* Rh (Fm-3m): GGA-PBEsol bulk modulus B0 297 GPa [experiment: bulk modulus = 276 GPa (fcc, 298 K, annealed)]
* Ni3Au2Sb2 (Cm): MACE-MPA-0 (machine-learned potential) bulk modulus B0 101 GPa
* Co3Ni3Sn4S4 (Cm): PET-OMat-S (machine-learned potential) bulk modulus B0 85 GPa
* ScGaSi2O7 (C2): MACE-MPA-0 (machine-learned potential) bulk modulus B0 152 GPa
* ScYN2 (Cm): PET-MAD-S 1.6 (machine-learned potential) bulk modulus B0 161 GPa
* In3PAs2 (Imm2): SevenNet-0 (machine-learned potential) bulk modulus B0 46 GPa
* Rb2ThF6 (P-62m): r²SCAN bulk modulus B0 47 GPa
* BAlSb2 (P-4m2): PET-OMat-S (machine-learned potential) bulk modulus B0 67 GPa
* AlBNP (P-6m2): PET-MAD-S 1.6+D3(BJ) (machine-learned potential) bulk modulus B0 80 GPa
* MoSSe (P3m1): rev-vdW-DF2 bulk modulus B0 50 GPa
* AgHF2 (R-3m): PET-MAD-S 1.6 (machine-learned potential) bulk modulus B0 46 GPa
* β-ZrSi: SevenNet-l3i5 (machine-learned potential) bulk modulus B0 117 GPa
* delta-TaN (Fm-3m): CHGNet 0.3.0 (machine-learned potential) bulk modulus B0 295 GPa [experiment: TaN (phase not stated): bulk modulus = 288 GPa]
* PtPd (P4/mmm), at the lattice parameters of NiPt: GGA-PBEsol bulk modulus B0 494 GPa
* Cr4CaCoO8 (F-43m): PET-OMat-S (machine-learned potential) (remark: not the ground state) bulk modulus B0 156 GPa
* ZnSc3 (Pm-3m): GGA-PBEsol bulk modulus B0 64 GPa
* TiHfSiGe (Pmma): MACE-MPA-0 (machine-learned potential) (remark: doubtful) bulk modulus B0 127 GPa
* InSc3Y4N8 (P2/m): PET-MAD-S 1.6 (machine-learned potential) bulk modulus B0 165 GPa
* Ti4C3N (Pm-3m): DFT-LDA bulk modulus B0 292 GPa
* Cd13Na (Fm-3c): PET-OMat-S (machine-learned potential) bulk modulus B0 37 GPa
* VNb2Ta2N5 (C2/m): PET-OMAD-S (machine-learned potential) bulk modulus B0 302 GPa
* Pd (Fm-3m): PW91 bulk modulus B0 169 GPa [experiment: bulk modulus = 180.8 GPa (300 K)]
* CaCl2-type CaBr2 (Pnnm): GGA-PBEsol bulk modulus B0 21 GPa
* Ga2CuCo (Pmn21): PET-OMat-S (machine-learned potential) bulk modulus B0 117 GPa
* Al5PSb4 (R3m): PET-OMAD-S (machine-learned potential) bulk modulus B0 55 GPa
* PbFe2SrO6 (P4/mmm): MACE-MPA-0 (machine-learned potential) bulk modulus B0 164 GPa
* Sc3GaH12 (R-3m): GGA-PBEsol bulk modulus B0 25 GPa
* Mg2GeSiO6 (R3): rigid-ion Morse (force field) bulk modulus B0 194 GPa
* NbLi3S4 (P-43m), at the lattice parameters of Li3CrS4: r²SCAN bulk modulus B0 16 GPa
* InS (Fm-3m): PET-MAD-S 1.6 (machine-learned potential) bulk modulus B0 54 GPa
* AlIn2PSb2 (Cm): PET-OMAD-S (machine-learned potential) bulk modulus B0 52 GPa
* B2 AgSc (Pm-3m): GGA-PBEsol bulk modulus B0 92 GPa